| Compound | System | Functional | Remark | Result |
|---|---|---|---|---|
| additional C atom in a-Ir45Ta55 | one cell, lowest-energy site, Ta neighbor distances 2.11, 2.14, 2.19, 2.22, 2.34, 2.42 Å, no zero-point correction | r2SCAN | not checked against measurements; a learned potential made the glass | E_s at the most stable site per atom (diamond reference) -1.62 eV |
| additional He atom in a-Ti35Al15N50 | in one cell, at the most stable site, with nearby atoms N 2.35, N 2.42, Al 2.46, Ti 2.48, N 2.50, N 2.50, N 2.56, N 2.59, Ti 2.59, Al 2.61, N 2.64, Ti 2.67, Ti 3.02, Ti 3.08 Å away, without zero-point energy | RPBE on rescaled r2SCAN geometries | not checked against measurements; a learned potential made the glass | solution energy at the most stable site per atom, from He gas 1.05 eV |
| additional C atom in a-Ru37Ta37N26 | in one cell, at the most stable site, with nearby atoms Ru 2.04, Ta 2.15, Ru 2.17, Ta 2.18, Ta 2.20, Ta 2.29 Å away, without zero-point energy | RPBE on rescaled r2SCAN geometries | not checked against measurements; a learned potential made the glass | E_s at the most stable site per atom (diamond reference) -0.28 eV |
| additional S atom in a-Ta4N5 | one cell, deepest site, neighbors: Ta (2.38 Å), Ta (2.46 Å), Ta (2.53 Å), Ta (2.90 Å), ZPE excluded | PBEsol on rescaled r2SCAN geometries | not checked against measurements; a most stable site has a host atom moved to another place, and a lower one may have been missed; a learned potential made the glass | solution energy E_sol at the lowest-energy site (per atom, referenced to triplet S2 gas) -1.43 eV |
| additional C atom in a-Ti42Si8N50 | averaged over cells, excluding ZPE | RPBE on rescaled r2SCAN geometries | not checked against measurements; a most stable site has a host atom moved to another place, and a lower one may have been missed; a learned potential made the glass | E_s at the most stable site per atom (diamond reference) -0.40 eV |
| additional N atom in a-MoN | one cell, lowest-energy site, Mo neighbor distances 2.08, 2.10, 2.10, 2.19, 2.26, 2.34 Å, no zero-point correction | r2SCAN | not checked against measurements; a learned potential made the glass | lowest site solution energy per atom referenced to gaseous N2 -0.70 eV |
| an extra Ar atom in amorphous Ta4N5 | in one cell, at the most stable site, with nearby atoms N 2.53, N 2.57, Ta 2.58, N 2.69, N 2.70, N 2.77, N 2.86, Ta 3.00, Ta 3.05, Ta 3.12 Å away, without zero-point energy | r2SCAN | not checked against measurements; a learned potential made the glass | solution energy at the most stable site per atom, from Ar gas 3.38 eV |
| additional Cl atom in a-Ru80P20 | averaged over cells, excluding ZPE | PBEsol on rescaled r2SCAN geometries | not checked against measurements; a most stable site has a host atom moved to another place, and a lower one may have been missed; a site's energy may be too low, if the glass itself settled; a learned potential made the glass | lowest site solution energy per atom referenced to gaseous Cl2 1.45 eV |